Calculated properties

crystal & symmetry & case & expt. & functional & result \\
\hline
Ti2Au3 & P4/nmm & - & - & LDA (VWN) & density of states within about 0.2 eV of the Fermi level 0.663 states/eV per atom; largest spin moment on one atom 0.000 μB \\
V3W2 & R-3m & - & - & r2SCAN+SOC & density of states within about 0.2 eV of the Fermi level 1.041 states/eV per atom \\
MgNbCu4 & F-43m & - & - & PBEsol & density of states within about 0.2 eV of the Fermi level 0.816 states/eV per atom; shear modulus (Hill average) 64.59 GPa; Young's modulus (Hill average) 168.9 GPa; elastic constant C11 212.7 GPa; elastic constant C12 112.9 GPa; elastic constant C44 76.78 GPa \\
PdTe2 & P-3m1 & - & - & LDA & density of states within about 0.2 eV of the Fermi level 0.493 states/eV per atom; mean Fermi velocity 6.515 10⁵ m/s \\
CrB-type NiB & - & shear strain of +4.5% between the [100] and [010] directions & - & AM05 & density of states within about 0.2 eV of the Fermi level 0.293 states/eV per atom; mean Fermi velocity 4.451 10⁵ m/s \\
Ta2Mo3N5 & P-6m2 & - & - & LDA & density of states within about 0.2 eV of the Fermi level 0.425 states/eV per atom \\
CoNi3Cu2 & P3m1 & - & - & PBEsol & density of states within about 0.2 eV of the Fermi level 0.968 states/eV per atom; spin polarisation near the Fermi level -61.09 %; shear modulus (Hill average) 91.90 GPa; Young's modulus (Hill average) 240.8 GPa; elastic constant C11 376.8 GPa; elastic constant C12 149.4 GPa \\
ScPdCuZn & F-43m & - & - & LAK & density of states within about 0.2 eV of the Fermi level 0.506 states/eV per atom; mean Fermi velocity 6.404 10⁵ m/s \\
Pt4GaSi & P4/mmm & - & - & HSE06 & density of states within about 0.2 eV of the Fermi level 0.123 states/eV per atom; shear modulus (Hill average) 82.08 GPa; Young's modulus (Hill average) 218.1 GPa; elastic constant C11 325.7 GPa; elastic constant C12 182.5 GPa; elastic constant C13 136.1 GPa \\
CaZrPd2 & P4/mmm & - & - & PBEsol & density of states within about 0.2 eV of the Fermi level 0.639 states/eV per atom; shear modulus (Hill average) 32.77 GPa; Young's modulus (Hill average) 87.14 GPa; elastic constant C11 130.4 GPa; elastic constant C12 80.45 GPa; elastic constant C13 54.61 GPa \\
Ta2Co & I4/mcm & - & - & HSE06 & density of states within about 0.2 eV of the Fermi level 0.652 states/eV per atom \\
Ti4CuAl3 & P4/mmm & - & - & HSE06 & density of states within about 0.2 eV of the Fermi level 0.511 states/eV per atom \\
TaPd2 & Cmcm & - & - & PBEsol & density of states within about 0.2 eV of the Fermi level 0.585 states/eV per atom \\
1T-MnSe2 & - & (0001) biaxial strain, ε = +2.25% & unstrained MnSe2 (pyrite, Pa-3): ordered moment 5 μB (for Mn) & optB86b-vdW & density of states within about 0.2 eV of the Fermi level 0.613 states/eV per atom; mean Fermi velocity 2.763 10⁵ m/s; spin polarisation near the Fermi level -25.72 %; largest spin moment on one atom 2.923 μB; energy relative to the unstrained cell 3.765 meV/atom; mean in-plane stress, positive in tension 1.351 GPa \\
Ti4InC2P & P-6m2 & - & - & PBEsol & density of states within about 0.2 eV of the Fermi level 0.506 states/eV per atom; shear modulus (Hill average) 108.8 GPa; Young's modulus (Hill average) 265.9 GPa; elastic constant C11 297.1 GPa; elastic constant C12 88.50 GPa; elastic constant C13 91.65 GPa \\
Fe7NiN2 & I4/mmm & - & - & rev-vdW-DF2 & density of states within about 0.2 eV of the Fermi level 0.870 states/eV per atom; spin polarisation near the Fermi level -34.66 %; largest spin moment on one atom 2.942 μB \\
BaSrTa2O6 & P4/mmm & shear strain of +3.6% between the [001] and [110] directions & - & r2SCAN+rVV10 & density of states within about 0.2 eV of the Fermi level 0.241 states/eV per atom; energy relative to the unstrained cell 3.475 meV/atom; shear stress 2.407 GPa \\
La3Ga2 & I4/mmm & - & - & r²SCAN & density of states within about 0.2 eV of the Fermi level 1.079 states/eV per atom \\
Zr2Al & I4/mcm & uniaxial strain ∥ [100]: +4.5%, transverse dimensions constant & - & M11-L & density of states within about 0.2 eV of the Fermi level 1.069 states/eV per atom \\
Ni3Sn4 & C2/m & shear strain of +3.6% between the [010] and [100] directions & - & WC & density of states within about 0.2 eV of the Fermi level 0.422 states/eV per atom \\
TiVS4 & P2/m & in the unit cell of HfVS4 & - & AM05+SOC & density of states within about 0.2 eV of the Fermi level 0.641 states/eV per atom; largest spin moment on one atom 1.040 μB; largest orbital moment on one atom, in size 0.030 μB \\
V2NAs & P6_3/mmc & - & - & r²SCAN & density of states within about 0.2 eV of the Fermi level 0.772 states/eV per atom \\
Sc3MgAg2 & P4/mmm & - & - & AM05 & density of states within about 0.2 eV of the Fermi level 1.029 states/eV per atom \\
In3S & R-3m & in the unit cell of In3Se & - & OFR2 & density of states within about 0.2 eV of the Fermi level 0.364 states/eV per atom; mean Fermi velocity 8.062 10⁵ m/s \\